Q: What does PBEsol ΔSCF on r2SCAN geometries give for a vacancy of Y next to interstitial H in cubic Y2O3 (space group Ia-3) (charge -2, on the Y site with 6 O at 2.25 to 2.33 Å, atom: O with 1 H at 0.98 Å and 3 Y at 2.33 to 2.42 Å, 1.0 Å from the defect) (remark: such values missed their lab check)?
A: The O 1s binding energy shift with respect to the pristine bulk is 1.36 eV.

Task: estimate the HSE06 ΔSCF on r2SCAN+rVV10 geometries result for an O atom (in C2H3O2, which has no bond to the surface; bonded to C; accepting 2 H bonds from N; one of 2 alike) of reacted acetic acid (split into C2H3O2 (with no bond to the surface) and H (on N)) on NH2-terminated AlN(0001) with NH3 replacing NH2 on one in four of the top Al atoms (1.00 nm⁻² coverage) (remark: not checked against measurements; the slab has an unscreened polarization field; other products may be lower).
Answer: ΔEB(O 1s) relative to C-bonded O in AcOH gas -3.70 eV

Task: estimate the PBEsol ΔSCF on r2SCAN geometries result for a lanthanum substitutional on hafnium adjacent to a missing oxygen atom (LaHf–VO) in baddeleyite-type HfO2 (charge +1, on the O site with 3 Hf at 2.04 to 2.14 Å, atom: O with 2 Hf at 1.99 to 2.09 Å and 1 La at 2.21 Å, 2.2 Å from the defect) (remark: such values missed their lab check).
Answer: oxygen 1s core-electron binding energy minus its value at the same site in the defect-free lattice -0.17 eV and O 1s BE shift referenced to the mean over O sites in the pristine host -0.40 eV

Task: estimate the PBEsol ΔSCF on HSE06 geometries result for an O atom (bonded to 2 Ge at 1.75 to 1.76 Å with an angle of 120°; 5.0 Å into the amorphous GeO2 from the interface) in a stack of GeO2/Ge(001) system with nitrogen incorporation (remark: atoms' shifts narrowly missed their lab check; one small model of the interface).
Answer: O 1s core-level shift with respect to the mean binding energy in the a-GeO2 interior -0.13 eV, initial-state O 1s core-level shift with respect to the average line position inside the a-GeO2 -0.10 eV and O 1s final-state shift vs. the mean BE inside the a-GeO2 layer -0.03 eV

Q: What does PBEsol ΔSCF on r2SCAN+rVV10 geometries give for an O atom (in CO2; bonded to C; accepting 2 H bonds from O) of reacted CO2 (turned into CHO3 (with OH from the slab, on Al)) on amorphous Al2O3 surface at a coverage of 7.2 OH per nm² (0.90 nm⁻² coverage) (remark: not checked against measurements; one small patch, and a learned potential made the glass; the surface is metastable, as it has a lower form; other products may be lower)?
A: The ΔEB(O 1s) relative to C-bonded O in CO2 gas is -4.09 eV.

Task: estimate the r2SCAN ΔSCF on r2SCAN+rVV10 geometries result for an O atom (in CH2O2; bonded to H and C) of reacted HCOOH (inserted into a surface Si-Si bond) on Si(100)-(2×1), with one OH and one H on each dimer, and every OH on the same side of the row (coverage 0.85 per nm²) (remark: not checked against measurements; other products may be lower).
Answer: O 1s binding energy shift relative to O bonded to H and C in gas-phase HCOOH -3.30 eV, initial-state part of the O 1s shift (relative to O bonded to H and C in gaseous HCOOH) -0.98 eV and final-state (screening) part of the O 1s shift (relative to O bonded to H and C in gaseous HCOOH) -2.32 eV

Q: What does HSE06 ΔSCF on r2SCAN geometries give for an O atom (neighbours Ga at 2.04 Å (which has 5 O), In at 2.08 Å (5 O), In at 2.09 Å (5 O), Zn at 2.26 Å (5 O); 2.48 Å from the defect) at interstitial H (charge -1; as H on metal; nearest metals Zn at 1.6 Å, Ga at 1.8 Å, Ga at 2.7 Å, In at 3.1 Å and Ga at 3.3 Å) in amorphous-phase InGaZnO4 (remark: not checked against measurements; a learned potential made the glass; usually not the lowest form at this charge; without the cell's charged background, about 0.2 eV higher per unit of positive charge)?
A: The oxygen 1s core-level binding energy minus its mean value in the film without defects is -0.37 eV.

Task: estimate the r2SCAN ΔSCF result for an O atom (bonded to 2 Ti at 1.73 to 2.19 Å and 1 Hf at 2.10 Å; 3.0 Å from the defect's centre; 2.1 Å into the monoclinic HfO2(010) from the electrode's outer plane) at Al on Hf's site (3.4 Å into the monoclinic HfO2(010) from the electrode's outer plane) in a stack of monoclinic HfO2(010) slab contacted on both sides by TiN(001), with a surplus of 7.5 O atoms nm⁻² (remark: atoms' shifts narrowly missed their lab check; one small model of the interface).
Answer: O 1s core-level shift relative to the same atom in the defect-free structure 0.04 eV